Q: What does HSE06 on r²SCAN geometries give for a hydroxyl's H at an O vacancy holding two H (charge +2) in amorphous In-Ga-Zn oxide (In:Ga:Zn = 4:1:1) (remark: such values missed their lab check, which had only other elements; a learned potential made the glass; some sites aren't minima in HSE06; some sites include a lasting rearrangement of the glass)?
A: The site-averaged ²H NMR quadrupolar coupling magnitude C_Q (7 sites) is 0.235 MHz, the min abs(C_Q) for ²H over 7 sites is 0.165 MHz, the max abs(C_Q) for ²H over 7 sites is 0.302 MHz and the ²H NQCC (C_Q) magnitude scatter (1σ, N = 7 sites) is 0.051 MHz.